Simulation summary

We ran r2SCAN meta-GGA on LaPd₂In₅ (Immm, no. 71) and found that its hyperbolic bandwidth is 0.00 eV and its absorptive part ε_2 of the interband dielectric function averaged from 800 to 2500 nm is 36. We ran r2SCAN meta-GGA on CeRhSi₃ (I4mm, no. 107) and found that its hyperbolic bandwidth is 0.00 eV and its absorptive part ε_2 of the interband dielectric function averaged from 800 to 2500 nm is 37. When TiTaNiPt (P4mm, no. 99) is calculated with r2SCAN meta-GGA, the hyperbolic bandwidth is 0.00 eV and the absorptive part ε_2 of the interband dielectric function averaged from 800 to 2500 nm is 42. When Au₃SnSb₂ (I4/mmm, no. 139) is calculated with r2SCAN meta-GGA, the hyperbolic bandwidth is 0.00 eV and the absorptive part ε_2 of the interband dielectric function averaged from 800 to 2500 nm is 57. When Y₂Ag₂Au (I4/mmm, no. 139) is calculated with r2SCAN meta-GGA, the hyperbolic bandwidth is 0.00 eV and the absorptive part ε_2 of the interband dielectric function averaged from 800 to 2500 nm is 25. We ran r2SCAN meta-GGA on Ca₂Cu₅Zn₅ (Pmmm, no. 47) and found that its hyperbolic bandwidth is 0.00 eV and its absorptive part ε_2 of the interband dielectric function averaged from 800 to 2500 nm is 32. We ran r2SCAN meta-GGA on SrIrAl₂ (Cmcm, no. 63) and found that its hyperbolic bandwidth is 0.00 eV and its absorptive part ε_2 of the interband dielectric function averaged from 800 to 2500 nm is 30. We ran r2SCAN meta-GGA on YNi₂Rh₃ (P6/mmm, no. 191) and found that its hyperbolic bandwidth is 0.00 eV and its absorptive part ε_2 of the interband dielectric function averaged from 800 to 2500 nm is 57. When Sc2MgHfRh4 (R-3m) is calculated with r2SCAN meta-GGA, the hyperbolic bandwidth is 0.00 eV and the absorptive part ε_2 of the interband dielectric function averaged from 800 to 2500 nm is 43. We ran r2SCAN meta-GGA on Y₂MgPd₃Al₄ (P-4m2, no. 115) and found that its hyperbolic bandwidth is 0.00 eV and its absorptive part ε_2 of the interband dielectric function averaged from 800 to 2500 nm is 36. We ran r2SCAN meta-GGA on Ba2Pd4GeSb3 (P-4m2) and found that its hyperbolic bandwidth is 0.00 eV and its absorptive part ε_2 of the interband dielectric function averaged from 800 to 2500 nm is 29. We ran r2SCAN meta-GGA on Nb₄Pd₄Pt₃ (C2/m, no. 12) and found that its hyperbolic bandwidth is 0.00 eV and its absorptive part ε_2 of the interband dielectric function averaged from 800 to 2500 nm is 48. When Fe₄Co₃ (R3m, no. 160) is calculated with r2SCAN meta-GGA, the hyperbolic bandwidth is 0.00 eV and the absorptive part ε_2 of the interband dielectric function averaged from 800 to 2500 nm is 26. When YAuIn (P6₃/mmc, no. 194) is calculated with r2SCAN meta-GGA, the hyperbolic bandwidth is 0.00 eV and the absorptive part ε_2 of the interband dielectric function averaged from 800 to 2500 nm is 22. We ran r2SCAN meta-GGA on Zr₃Au₂ (P4/mmm, no. 123) and found that its hyperbolic bandwidth is 0.00 eV and its absorptive part ε_2 of the interband dielectric function averaged from 800 to 2500 nm is 47. We ran r2SCAN meta-GGA on Y₄RhPd₃ (Pmm2, no. 25) and found that its hyperbolic bandwidth is 0.00 eV and its absorptive part ε_2 of the interband dielectric function averaged from 800 to 2500 nm is 23. We ran r2SCAN meta-GGA on Hf₂Al₆Ge (C2/m, no. 12) and found that its hyperbolic bandwidth is 0.00 eV and its absorptive part ε_2 of the interband dielectric function averaged from 800 to 2500 nm is 53. We ran r2SCAN meta-GGA on Zr₂VRh (P4/mmm, no. 123) and found that its hyperbolic bandwidth is 0.00 eV and its absorptive part ε_2 of the interband dielectric function averaged from 800 to 2500 nm is 42. We ran r2SCAN meta-GGA on SrCuF₆ (R-3m, no. 166) and found that its hyperbolic bandwidth is 0.13 eV and its absorptive part ε_2 of the interband dielectric function averaged from 800 to 2500 nm is 0.68. When SrNi₂Zn₂ (Fddd, no. 70) is calculated with r2SCAN meta-GGA, the hyperbolic bandwidth is 0.00 eV and the absorptive part ε_2 of the interband dielectric function averaged from 800 to 2500 nm is 37. When CaLaMg₂ (P4/mmm, no. 123) is calculated with r2SCAN meta-GGA, the hyperbolic bandwidth is 0.00 eV and the absorptive part ε_2 of the interband dielectric function averaged from 800 to 2500 nm is 32. We ran r2SCAN meta-GGA on La₈RhIn₂ (C2/m, no. 12) and found that its hyperbolic bandwidth is 0.00 eV and its absorptive part ε_2 of the interband dielectric function averaged from 800 to 2500 nm is 44. When TaNb₆Pd (I4/mmm, no. 139) is calculated with r2SCAN meta-GGA, the hyperbolic bandwidth is 0.00 eV and the absorptive part ε_2 of the interband dielectric function averaged from 800 to 2500 nm is 83. When La₃ZnAl₂ (P4/mmm, no. 123) is calculated with r2SCAN meta-GGA, the hyperbolic bandwidth is 0.00 eV and the absorptive part ε_2 of the interband dielectric function averaged from 800 to 2500 nm is 33. We ran r2SCAN meta-GGA on Cu₆Au₂Ge (P2/m, no. 10) and found that its hyperbolic bandwidth is 0.00 eV and its absorptive part ε_2 of the interband dielectric function averaged from 800 to 2500 nm is 53. When BaSrPd₄Si₂ (P-6m2, no. 187) is calculated with r2SCAN meta-GGA, the hyperbolic bandwidth is 0.86 eV and the absorptive part ε_2 of the interband dielectric function averaged from 800 to 2500 nm is 6.5. We ran r2SCAN meta-GGA on TaNbMo14 (Cmmm) and found that its hyperbolic bandwidth is 0.00 eV and its absorptive part ε_2 of the interband dielectric function averaged from 800 to 2500 nm is 28. We ran r2SCAN meta-GGA on LaMnNi3Al (P-6m2) and found that its hyperbolic bandwidth is 0.00 eV and its absorptive part ε_2 of the interband dielectric function averaged from 800 to 2500 nm is 39. We ran r2SCAN meta-GGA on Fe₂Co₄AlSi (R-3m, no. 166) and found that its hyperbolic bandwidth is 0.00 eV and its absorptive part ε_2 of the interband dielectric function averaged from 800 to 2500 nm is 7.3. When RaCe₂Mn₂O₇ (I4/mmm, no. 139) is calculated with r²SCAN+U, the hyperbolic bandwidth is 0.00 eV and the absorptive part ε_2 of the interband dielectric function averaged from 800 to 2500 nm is 4.6. When Ta₄W₃Pd (Pmmm, no. 47) is calculated with r2SCAN meta-GGA, the hyperbolic bandwidth is 0.00 eV and the absorptive part ε_2 of the interband dielectric function averaged from 800 to 2500 nm is 53. When Ca₅MgAg₆ (Immm, no. 71) is calculated with r2SCAN meta-GGA, the hyperbolic bandwidth is 0.00 eV and the absorptive part ε_2 of the interband dielectric function averaged from 800 to 2500 nm is 26.